Compound; Case; Method; Remark; IR intensity per cell with the field normal to the surface [km/mol]
α-cristobalite SiO2(101) with a single-silanol density of 4.9 nm⁻²; "band of the Si-I stretch of I bonded to Si (mixed with the skeletal bend at SiH2 bonded to I and O; one mode per cell) at the reacting site before the step O-SiH2I* + H2O → O-SiH2(OH)* + HI (earlier: SiH2I2 binds at O-H and loses I as HI), in-plane cell area of 1.6 nm²"; r²SCAN+rVV10; "not checked against measurements; less sure, as it couples to atoms that were held"; 4.9
otherwise H-covered Si(110); "band of the Si-Si stretch of SiH3 bonded to Si (mixed with the motion of the slab's own bonds; one mode per cell) at the reacting site before the step SiH3* → SiH* + H2(g) (at two bonded surface atoms (Si-SiH3 and Si-H)), 1.3 nm² cell"; rev-vdW-DF2; "not checked against measurements; less sure, as it couples to atoms that were held"; 0.1